With LDA, we obtain for Cd on the Al site (site 2 of 2) in ScGaAl₂N₄ (Pm) (substituted fraction x = 1/8) (remark: doubtful: the moment doesn't fit the electron count, so bands are partly filled on this k-mesh) a M_tot per cell of 0.746 Bohr magnetons and a largest single-site spin moment (m_max) of 0.190 Bohr magnetons.

Calculations on the (110) KHg₂ surface (Imma) (film thickness 6.5 Å) with LDA yield an electronic density of states near the Fermi level (within about 0.2 eV) of 0.537 states/eV per atom.